Task: estimate the r2SCAN meta-GGA result for vacancy-mediated migration of beryllium in MoP in P-6m2 (on P's site, paired with a vacancy of P) (remark: not checked against measurements; activation energies built on it missed their lab check).
Answer: migration barrier within the (001) plane 2.05 eV, E_m (3D), upper bound 4.58 eV and highest transition-state energy among the impurity hops, referenced to the ground-state impurity–vacancy complex 0.93 eV

Q: What does RPBE on r2SCAN geometries give for Ir migration by the interstitial mechanism in W in Pm-3n (remark: not checked against measurements; activation energies built on it missed their lab check)?
A: The E_m (3D) is 0.51 eV.

Task: estimate the RPBE on r2SCAN geometries result for Mn_i diffusion in Nb2N in P-31m (remark: not checked against measurements).
Answer: migration barrier within the (001) plane 0.79 eV, E_m (3D), upper bound 1.22 eV, highest saddle-point energy along the Mn diffusion path relative to bulk Mn 5.24 eV, true interstitial energy above the ground-state configuration on a host lattice site 0.11 eV and direct interstitial hopping barrier (no intermediate substitutional configuration) 0.68 eV

Q: What does RPBE on r2SCAN geometries give for Ta_i diffusion in MoC in P-6m2 (remark: not checked against measurements; a lower path may be missing)?
A: The migration barrier within the (001) plane is 3.96 eV, the E_m (3D), upper bound is 4.12 eV, the highest saddle-point energy along the Ta diffusion path relative to bulk Ta is 12.09 eV and the direct interstitial hopping barrier (no intermediate substitutional configuration) is 3.53 eV.

Q: What does RPBE on r2SCAN geometries give for vacancy-mediated migration of iridium in WSi2 in I4/mmm (starting from Ir on Si's site and a vacancy of Si, whose lowest pair has Ir moved to W's site) (remark: not checked against measurements; an upper bound; sensitive to the numerical settings; activation energies built on it missed their lab check)?
A: The migration barrier within the (001) plane is 0.97 eV, the E_m (3D), upper bound is 3.15 eV and the highest transition-state energy among the impurity hops, referenced to the ground-state impurity–vacancy complex is 0.53 eV.

Task: estimate the DFT (PBEsol) result for diffusion of the pair of substitutional S and a vacancy on Si sites along the (114)[1-10] symmetric tilt grain boundary in C11b MoSi2 (remark: not checked against measurements).
Answer: migration barrier along [1-10] 2.13 eV, migration barrier along [22-1] 3.60 eV, lowest activation energy for migration along the boundary minus that in the bulk 1.01 eV and migration barrier in the easiest direction minus the bulk's, plus the segregation energy -1.57 eV

Task: estimate the PBEsol on r2SCAN geometries result for Ti migration by the vacancy mechanism in ScAl in Pm-3m (on Al's site, paired with a vacancy of Al) (remark: not checked against measurements; the whole cell distorts, so it may depend on the cell's size; an upper bound; activation energies built on it missed their lab check).
Answer: E_m (3D) 2.76 eV and highest transition-state energy among the impurity hops, referenced to the ground-state impurity–vacancy complex 1.67 eV

Task: estimate the r2SCAN meta-GGA result for vacancy-mediated migration of lanthanum in NiAl in Pm-3m (on Ni's site, paired with a vacancy of Ni) (remark: not checked against measurements; activation energies built on it missed their lab check).
Answer: E_m (3D) 2.78 eV and highest transition-state energy among the impurity hops, referenced to the ground-state impurity–vacancy complex 2.78 eV

Task: estimate the DFT (PBEsol) result for diffusion of the pair of substitutional Ni and a vacancy on Cu sites along the (112)[1-10] symmetric tilt grain boundary in θ-CuAl2 (remark: not checked against measurements; a path might leave an antisite behind; a lower path may exist).
Answer: migration barrier along [1-10] 2.46 eV, migration barrier along [11-1] 2.46 eV, lowest activation energy for migration along the boundary minus that in the bulk 0.95 eV and migration barrier in the easiest direction minus the bulk's, plus the segregation energy -0.07 eV

Task: estimate the optB86b-vdW on r2SCAN geometries result for vacancy-mediated migration of palladium in CoSi2 in Fm-3m (starting from Pd on Si's site and a vacancy of Si, whose lowest pair has Pd moved to Co's site) (remark: not checked against measurements; a structure wasn't relaxed in its final electronic state; an upper bound; activation energies built on it missed their lab check).
Answer: migration barrier within the (010) plane 1.56 eV, E_m (3D), upper bound 1.56 eV and highest transition-state energy among the impurity hops, referenced to the ground-state impurity–vacancy complex 1.56 eV